Simulation summary

* Al4Sb3Se (Cmmm), in the unit cell of Sc4Sb3Se: BEEF-vdW calculated VBM–CBM gap 0.00 eV
* AlMnLu (Imma): MACE-MPA-0 (machine-learned potential) Hill-averaged shear modulus GH 44.17 GPa, polycrystalline Young's modulus (Hill) 111.6 GPa, Poisson's ratio νH in the Hill approximation 0.264, aggregate compressional wave velocity VP 4.196 km/s, S-wave velocity of the polycrystalline material 2.377 km/s, Debye temperature from elastic constants 299.2 K
* AlRuC (P2_1/m): DFT (PBEsol) electronic density of states near the Fermi level (within about 0.4 eV) 0.358 states/eV per atom
* HgFeCd2Te4 (Pmm2): BEEF-vdW largest on-site spin moment 3.211 μ_B